| crystal | symmetry | theory | result | lab value |
|---|---|---|---|---|
| Ga₆P₄SbAs | Pm, no. 6 | PET-MAD-S 1.6+D3(BJ) (machine-learned potential) | G_Hill 44.48 GPa; Young's modulus E in the Hill approximation 110.7 GPa | - |
| cubic lead(II) titanate | Pm-3m, no. 221 | r2SCAN | G_Hill 103.2 GPa; Young's modulus E in the Hill approximation 262.7 GPa; elastic modulus C11 319.9 GPa; elastic modulus C12 129.2 GPa; elastic modulus C44 108.8 GPa | C11 234 GPa (cubic paraelectric, 783 K), C44 62 GPa (cubic paraelectric, 783 K); PbTiO3 (P4mm): Young's modulus 81 GPa (298 K) |